First-principles data

Formula; Symmetry; Method; Result
Ca3La3Pb2; R-3m; DFT (PBEsol); "elastic constant C33 71.69 GPa; elastic constant C44 21.52 GPa; Poisson's ratio (Hill average) 0.224; longitudinal speed of sound in a polycrystal 3.300 km/s; transverse speed of sound in a polycrystal 1.968 km/s; elastic Debye temperature 205.7 K"
Mg2SnGeO6; R3; DFT (PBEsol); "elastic constant C33 298.6 GPa; elastic constant C44 100.9 GPa; Poisson's ratio (Hill average) 0.266; longitudinal speed of sound in a polycrystal 7.643 km/s; transverse speed of sound in a polycrystal 4.314 km/s; elastic Debye temperature 655.2 K"
Mg4AsBr5; P-62m; r2SCAN meta-GGA; "elastic constant C33 72.20 GPa; elastic constant C44 15.76 GPa; Poisson's ratio (Hill average) 0.352"
TiCrSb2; P-3m1; DFT (PBEsol); "elastic constant C33 137.8 GPa; elastic constant C44 102.0 GPa; largest spin moment on one atom 2.357 μB; Poisson's ratio (Hill average) 0.276; longitudinal speed of sound in a polycrystal 4.884 km/s; transverse speed of sound in a polycrystal 2.719 km/s"